DFT results

amorphous Ga-Zn-O with Ga:Zn = 2:1, Zn atom (bonded to 4 O; to 3 O without the defect; 3.99 Å from the defect) at an O vacancy with one H 4.1 Å away (charge -1; as H on metal; the missing O was bonded to 2 Ga and 1 Zn; the metals nearest to the vacant site are Zn at 1.3 Å, Ga at 1.4 Å, Ga at 2.5 Å, Ga at 3.3 Å and Ga at 3.7 Å) | LAK on r2SCAN geometries (remark: such values missed their lab check; a learned potential made the glass; metals trap two of the electrons; includes a lasting rearrangement of the glass) | electric quadrupole interaction constant C_Q(⁶⁷Zn): 52.8 MHz
elementary step Mo(NH2)Cl5* + H* → Mo(NH2)Cl4* + HCl* on β-Mo2N(001) with mixed Mo/N termination | harmonic transition-state theory on optB88-vdW//rev-vdW-DF2 (remark: the same calculation in rev-vdW-DF2 missed its lab check on barriers; a much lower path may exist; only an estimate, as no saddle converged) | log10 of the forward rate constant in site⁻¹ s⁻¹ at 200 °C and unit coverages: -2.4 | log10 of the forward rate constant in site⁻¹ s⁻¹ at 300 °C and unit coverages: 0.2 | log10 of the forward rate constant in site⁻¹ s⁻¹ at 400 °C and unit coverages: 2.0 | log10(k_rev/s⁻¹) at 300 °C, per site at unit coverages: -8.8
amorphous In-Ga-O with In:Ga = 2:1, 24 Ga atoms, pristine structure from quench run 7 | r2SCAN meta-GGA (remark: not checked against measurements; a learned potential made the glass) | mean initial-state ΔEB(Ga 1s) for the 14 sites with Ga–O coordination number 4 (zero at the mean of all Ga sites): 0.05 eV | mean initial-state ΔEB(Ga 1s) for the 10 sites with Ga–O coordination number 5 (zero at the mean of all Ga sites): -0.07 eV
a shorted capacitor of polar (Pca21) Hf0.5Zr0.5O2 (001) between NiO2-ended LaNiO3(001) electrodes, 8 cation planes thick, ordered alloy, cubic perovskite LaNiO3 strained to fit the film, abrupt single-domain model, polarization counted from cubic fluorite | RPBE on r2SCAN+rVV10 geometries (remark: the same calculation in HSE06 missed its lab check; the electrode is strained by up to 6.2%; an electrode reconstructed; a band edge is near the Fermi level in r2SCAN+rVV10, so carriers may spill into the film) | φBn at the interface where P points from the electrode into the film: 4.02 eV | Φn (P pointing toward the interface): 3.97 eV | hole injection barrier at the electrode from which the polarization points away: 0.14 eV | Φp (P pointing toward the interface): 0.19 eV
alpha-Al2O3, substitutional As on the O site (As_O), spin state with total moment 0 μB for defect charge +1 and 1 μB for defect charge 0 | HSE06 hybrid DFT | ε(+1/0) − Ev: 3.84 eV | donor ionization energy (+1/0): 4.28 eV
clean GaN(10-10) slab, band of the antisymmetric Ga-N stretch of N bonded to three Ga and Mo (the 3rd highest in wavenumber of 3 such; one mode per cell) at the reacting site after the step MoO2Cl2 → MoO2Cl* + Cl*, slab model with a cell area of 1.0 nm² | DFT (PBEsol) (remark: the product may have lower forms) | harmonic vibrational frequency: 478 1/cm
an N vacancy with added H near the interface of Si3N4 on Si(001), 2.1 Å into the amorphous Si3N4 from interface 1 | r2SCAN meta-GGA (remark: one site in one model; a lower state of another sort isn't counted; includes a wider rearrangement of the stack; the defect moves or rebonds away from this site; not checked against measurements) | binding energy relative to an isolated H atom with the Fermi level at the Si valence band maximum (positive = bound): 4.76 eV
clean Al(111), ordered monolayer of the carboxylic acid C7HF5O2 (R-COOH → RCOO* + ½ H2, R = pentafluorophenyl) | r2SCAN+rVV10 on rev-vdW-DF2 geometries (remark: not checked against measurements; a thicker slab binds a little more weakly; a small difference, which magnifies errors) | reaction energy ΔEr per molecule inserted into the monolayer (from 2.90 to 3.63 molecules/nm², negative if downhill): -3.4 eV | reaction energy ΔEr per molecule inserted into the monolayer (from 3.63 to 4.15 molecules/nm², negative if downhill): -2.7 eV